Formula, System, Theory, Remark, Result
"W (110), bare", "reaction HfCp(NMe2)3 → Hf(C5H5)(NMe2)2* + NMe2* (HfCp(NMe2)3 = (cyclopentadienyl)tris(dimethylamido)hafnium) at a full inhibitor layer of benzenethiol (bound by PhSH → C6H5* + S* + ½ H2; 2.0 per nm²), A = 1.48 nm², P = 10 Pa", transition-state theory on rev-vdW-DF2//r2SCAN+rVV10, "not checked against measurements; the inhibitors move aside, over an unknown barrier; the product can fall back, so it assumes a further step that takes 1 s; with estimated vibrations", "log10(net TOF / s⁻¹) at 150 °C, without competing reactions -28.4; log10(net TOF / s⁻¹) at 250 °C, without competing reactions -26.8; log10(net TOF / s⁻¹) at 350 °C, without competing reactions -25.7"
amorphous Al2O3 with 7.2 OH per nm², "reaction O-H* + HfCl4 → O-HfCl3* + HCl at a full inhibitor layer of butylphosphonic acid (bound by BuPO3H2 + OH* → PC4H10O3* + H2O; 5.4 per nm²), less one molecule per cell,, 1.11 nm² cell, gas at 10 Pa", transition-state theory on HSE06-D3(BJ)//r2SCAN+rVV10, "not checked against measurements; from a constrained structure, not a true saddle; one patch of a glass that a learned potential made; the products lie above the transition state; the reference layer relaxed to a lower form; the slab has a lower form; the top may be a constrained point on the way into the layer; with estimated vibrations", "log10(net TOF / s⁻¹) at 150 °C, without competing reactions 0.6; log10(net TOF / s⁻¹) at 250 °C, without competing reactions 0.8; log10(net TOF / s⁻¹) at 350 °C, without competing reactions 0.9"
"Cu (111), bare", "reaction [C5H4N]* + Hf(NEtMe)4 → NEtMe* + [C5H4N]Hf(NEtMe)3* (Hf(NEtMe)4 = tetrakis(ethylmethylamido)hafnium) at a full inhibitor layer of pyridine (bound by pyridine → C5H4N* + ½ H2; 4.7 per nm²), less one molecule per cell,, A = 1.48 nm², P = 10 Pa", transition-state theory on rev-vdW-DF2//r2SCAN+rVV10, "not checked against measurements; a surface atom is drawn up, over an unknown barrier; from a constrained structure, not a true saddle; the final products' energy is unknown; with estimated vibrations", "log10(net TOF / s⁻¹) at 150 °C, without competing reactions -28.1; log10(net TOF / s⁻¹) at 250 °C, without competing reactions -23.6; log10(net TOF / s⁻¹) at 350 °C, without competing reactions -20.4"
"amorphous Si2N2O with surface coverages of 1.7 nm⁻² for NH2, 3.4 nm⁻² for OH and 3.4 nm⁻² for NH", "reaction O-H* + MoO2Cl2 → O-MoO2Cl* + HCl at a full inhibitor layer of (dimethylamino)trimethylsilane (bound by SiMe3(NMe2) + H* → SiC3H9* + C2H7N; 2.5 per nm²), A = 1.18 nm², P = 10 Pa", transition-state theory on optB88-vdW//r2SCAN+rVV10, not checked against measurements; its edge-sharing tetrahedra may be unusually reactive; one patch of a glass that a learned potential made; the slab has a lower form; with estimated vibrations, "log10(net TOF / s⁻¹) at 250 °C, without competing reactions -10.0; log10(net TOF / s⁻¹) at 400 °C, without competing reactions -8.1; log10(net TOF / s⁻¹) at 550 °C, without competing reactions -6.9"
bare TiN(100), "reaction MoOF4 → MoOF3* + F* at a full inhibitor layer of aniline (bound by aniline → C6H6N* + ½ H2; 4.5 per nm²), less one molecule per cell,, 1.78 nm² cell, gas at 10 Pa", transition-state theory on r2SCAN+rVV10, "not checked against measurements; from a constrained structure, not a true saddle; with estimated vibrations", "log10(net TOF / s⁻¹) at 250 °C, without competing reactions 4.2; log10(net TOF / s⁻¹) at 400 °C, without competing reactions 4.2; log10(net TOF / s⁻¹) at 550 °C, without competing reactions 4.1"
"Ru (0001), bare", "reaction Hf(NMe2)4 → C8H23HfN4* + H* (by C-H scission; Hf(NMe2)4 = tetrakis(dimethylamido)hafnium) at a full inhibitor layer of butylphosphonic acid (bound by BuPO3H2 → PC4H10O3* + ½ H2; 5.7 per nm²), A = 1.57 nm², P = 10 Pa", transition-state theory on rev-vdW-DF2//r2SCAN+rVV10, "not checked against measurements; a surface atom is drawn up, over an unknown barrier; from a constrained structure, not a true saddle; its electronic state is in doubt; the final products' energy is unknown; the reference layer relaxed to a lower form; with estimated vibrations", "log10(net TOF / s⁻¹) at 150 °C, without competing reactions -104.7; log10(net TOF / s⁻¹) at 250 °C, without competing reactions -86.0; log10(net TOF / s⁻¹) at 350 °C, without competing reactions -73.2"
amorphous HfO2 surface with an OH density of 6.7 nm⁻², "reaction O-H* + HfCl4 → O-HfCl3* + HCl at a full inhibitor layer of ethanethiol (bound by EtSH + OH* → C2H5S* + H2O; 3.3 per nm²), A = 1.19 nm², P = 10 Pa", transition-state theory on rev-vdW-DF2//r2SCAN+rVV10, "not checked against measurements; from a constrained structure, not a true saddle; one patch of a glass that a learned potential made; the separated products may be too high; with estimated vibrations", "log10(net TOF / s⁻¹) at 150 °C, without competing reactions 4.1; log10(net TOF / s⁻¹) at 250 °C, without competing reactions 3.9; log10(net TOF / s⁻¹) at 350 °C, without competing reactions 3.4"
"Mo (110), bare", "reaction Mo(PhEt)2 → Mo(PhEt)* + PhEt* (Mo(PhEt)2 = bis(ethylbenzene)molybdenum) at a full inhibitor layer of ethanol (bound by EtOH → C2H5O* + ½ H2; 5.9 per nm²), A = 1.54 nm², P = 10 Pa", transition-state theory on optB88-vdW//r2SCAN+rVV10, "not checked against measurements; a by-product's leaving isn't counted; from a constrained structure, not a true saddle; the inhibitors move aside, over an unknown barrier; the top may be a constrained point on the way into the layer; with estimated vibrations", "log10(net TOF / s⁻¹) at 150 °C, without competing reactions -46.2; log10(net TOF / s⁻¹) at 250 °C, without competing reactions -37.6; log10(net TOF / s⁻¹) at 350 °C, without competing reactions -31.7"
amorphous SiO2 surface with an OH density of 4.1 nm⁻², "reaction O-[C4H12NSi]* + HfCl4 → O-HfCl3* + [C4H12NSi]Cl at a full inhibitor layer of bis(dimethylamino)dimethylsilane (bound by SiMe2(NMe2)2 + H* → SiC4H12N* + C2H7N; 2.1 per nm²), less one molecule per cell,, A = 1.45 nm², P = 10 Pa", transition-state theory on ωB97M-V//r2SCAN+rVV10, not checked against measurements; one patch of a glass that a learned potential made; the reference layer relaxed to a lower form; the slab has a lower form; with estimated vibrations, "log10(net TOF / s⁻¹) at 150 °C, without competing reactions -10.9; log10(net TOF / s⁻¹) at 250 °C, without competing reactions -6.8; log10(net TOF / s⁻¹) at 350 °C, without competing reactions -5.7"
amorphous Ta2O5 surface with an OH density of 4.7 nm⁻², "reaction O-H* + MoO2Cl2 → O-MoO2Cl* + HCl at a full inhibitor layer of bis(dimethylamino)dimethylsilane (bound by SiMe2(NMe2)2 + H* → SiC4H12N* + C2H7N; 3.1 per nm²), less one molecule per cell,, A = 1.27 nm², P = 10 Pa", transition-state theory on rev-vdW-DF2//r2SCAN+rVV10, not checked against measurements; one patch of a glass that a learned potential made; the slab has a lower form; with estimated vibrations, "log10(net TOF / s⁻¹) at 250 °C, without competing reactions -1.0; log10(net TOF / s⁻¹) at 400 °C, without competing reactions -1.0; log10(net TOF / s⁻¹) at 550 °C, without competing reactions -0.9"
a-Si3N4 with 4.3 NH2/nm² and 4.3 NH/nm², "reaction N-H* + Si3H8 → N-SiH2(SiH3)* + SiH4, A = 1.16 nm², P = 10 Pa", transition-state theory on optB88-vdW//r2SCAN+rVV10, r2SCAN+rVV10 missed its lab check on sticking probabilities; its edge-sharing tetrahedra may be unusually reactive; one patch of a glass that a learned potential made; other bonds change too; the saddle may be that of another motion; the slab has a lower form, "log10(net TOF / s⁻¹) at 150 °C, without competing reactions -6.5; log10(net TOF / s⁻¹) at 250 °C, without competing reactions -5.3; log10(net TOF / s⁻¹) at 350 °C, without competing reactions -4.5; log10(net TOF / s⁻¹) at 450 °C, without competing reactions -3.9"
"native oxide of molybdenum, modeled as amorphous MoO3 with 4.1 OH per nm²", "reaction O-H* + MoO2(acac)2 → O-MoO(OH)(acac)2* (MoO2(acac)2 = bis(acetylacetonato)dioxomolybdenum), A = 1.46 nm², P = 10 Pa", transition-state theory on HSE06-D3(BJ)//r2SCAN+rVV10, "r2SCAN+rVV10 missed its lab check on sticking probabilities; an upper limit; from a constrained structure, not a true saddle; one patch of a glass that a learned potential made; the product can fall back, so it assumes a further step that takes 1 s; with estimated vibrations", "log10(net TOF / s⁻¹) at 150 °C, without competing reactions -14.5; log10(net TOF / s⁻¹) at 250 °C, without competing reactions -12.3; log10(net TOF / s⁻¹) at 350 °C, without competing reactions -12.7; log10(net TOF / s⁻¹) at 450 °C, without competing reactions -13.3"
"Cu2O(100) surface bearing 5.6 bridging OH groups per nm², representing the native oxide of copper", "reaction O-H* + Hf(NMe2)4 → O-Hf(NMe2)3* + HNMe2 (Hf(NMe2)4 = tetrakis(dimethylamido)hafnium) at a full inhibitor layer of 3-hexyne (bound by hexyne + H* → C6H11*; 2.8 per nm²), less one molecule per cell,, A = 1.43 nm², P = 10 Pa", transition-state theory on optB88-vdW//r2SCAN+rVV10, not checked against measurements; with estimated vibrations, "log10(net TOF / s⁻¹) at 150 °C, without competing reactions -2.0; log10(net TOF / s⁻¹) at 250 °C, without competing reactions -2.9; log10(net TOF / s⁻¹) at 350 °C, without competing reactions -3.5"
"NiSi(010) (bare, space group Pnma, shortest axis b)", "reaction HfCl4 → HfCl3* + Cl* at a full inhibitor layer of butanethiol (bound by BuSH → C4H9S* + H*; 4.4 per nm²), A = 1.13 nm², P = 10 Pa", transition-state theory on optB88-vdW//r2SCAN+rVV10, "not checked against measurements; from a constrained structure, not a true saddle; other bonds change too; the product can fall back, so it assumes a further step that takes 1 s; the slab has a lower form; with estimated vibrations", "log10(net TOF / s⁻¹) at 150 °C, without competing reactions -16.9; log10(net TOF / s⁻¹) at 250 °C, without competing reactions -16.2; log10(net TOF / s⁻¹) at 350 °C, without competing reactions -15.7"
GaN(0001) surface terminated by OH on three quarters of the top Ga and by H2O on the remaining quarter, "reaction OH* + aniline → NHPh* + H2O, A = 1.05 nm², P = 10 Pa", transition-state theory on rev-vdW-DF2//r2SCAN+rVV10, this method missed its lab check on sticking probabilities; other bonds change too; the polar slab has an unscreened field; the slab has a lower form, "log10(net TOF / s⁻¹) at 150 °C, without competing reactions -9.2; log10(net TOF / s⁻¹) at 250 °C, without competing reactions -8.1; log10(net TOF / s⁻¹) at 350 °C, without competing reactions -7.3; log10(net TOF / s⁻¹) at 450 °C, without competing reactions -6.7"
2×1-reconstructed Si(100) with both atoms of each dimer terminated by one H apiece, "reaction [C4H9O3P]H* + Ru(EtCp)2 → [C4H9O3P]Ru(EtCp)* + EtCpH (Ru(EtCp)2 = bis(ethylcyclopentadienyl)ruthenium) at a full inhibitor layer of butylphosphonic acid (bound by BuPO3H2 + H* → PC4H10O3* + H2; 5.1 per nm²), less one molecule per cell,, A = 1.18 nm², P = 10 Pa", transition-state theory on r2SCAN+rVV10, not checked against measurements; a higher saddle may lie on the way; with estimated vibrations, "log10(net TOF / s⁻¹) at 150 °C, without competing reactions -42.9; log10(net TOF / s⁻¹) at 250 °C, without competing reactions -35.3; log10(net TOF / s⁻¹) at 350 °C, without competing reactions -30.1"